DFT results

Crystal & Functional & Remark & Density (d) [g/cm³] & Young's modulus E [GPa] & Mean cation coordination number & Mean bond length ⟨d⟩ [Å] & Energy of formation [eV atom⁻¹] \\
\hline
amorphous 28.2Nb$_{2}$O$_{5}$–50GeO$_{2}$–21.8TiO$_{2}$ (mol%) & r2SCAN+rVV10 & a learned potential made the glass & 3.964 & 65.4 & 5.01 & 1.879 & -2.48 \\
amorphous Si72Mg23B5 oxynitride with 43% N & r2SCAN+rVV10 & a learned potential made the glass & 2.731 & 132 & 4.12 & 1.781 & -2.08 \\
amorphous 55SiO$_{2}$–40MgO–5BaO (mol%) & r2SCAN+rVV10 & a learned potential made the glass & 2.841 & 74.4 & 4.47 & 1.907 & -3.00 \\
amorphous Si$_{0.77}$Mg$_{0.23}$O$_{0.922}$N$_{0.565}$ & r2SCAN+rVV10 & a learned potential made the glass & 2.792 & 133 & 4.14 & 1.784 & -2.19 \\